Relaxed structures from a DFT study of the gas-phase reaction Ru(chd)(CO)2 + HOSiH2OSiH2OH → RuH(OSiH2OSiH2OH)(chd)(CO)2; second reactant: a molecular model of a pair of neighbouring silanols, surface modeled: silica, chd: 1,3-cyclohexadiene

They can include metastable forms and fragments. Learned potentials proposed many of the starting structures.

A free molecule (8 C, 14 H, 5 O, 1 Ru and 2 Si atoms, singlet), relaxed in ωB97X-D3(BJ):
30
pbc="F F F"
Ru -1.008 -0.886 0.611
C -1.259 0.076 -1.785
H -2.057 -0.605 -2.088
C 0.032 0.004 -2.503
H 0.148 -0.754 -3.283
C 1.026 0.866 -2.223
H 1.967 0.811 -2.782
C 0.901 1.892 -1.124
H 1.475 2.794 -1.387
H 1.367 1.485 -0.21
C -0.552 2.263 -0.792
H -0.91 3.074 -1.455
H -0.602 2.637 0.239
C -1.528 1.13 -0.966
H -2.55 1.289 -0.61
C -2.589 -0.464 1.461
O -3.548 -0.196 2.023
C -1.754 -2.425 -0.151
O -2.189 -3.394 -0.58
H -0.697 -1.77 1.872
O -0.043 0.674 1.547
Si 0.936 0.329 2.761
H 0.259 -0.249 3.954
H 1.721 1.526 3.168
O 2.077 -0.8 2.283
Si 2.081 -1.867 1.078
H 3.404 -1.875 0.409
H 1.678 -3.216 1.52
O 0.97 -1.456 -0.121
H 1.241 -0.894 -0.868
